First-principles data

Task: estimate the PET-OMAD-S (machine-learned potential) result for the (11-20) surface of YAlO3 (R-3c) (10.5 Å film).
Answer: E_surf 1.4 J m-2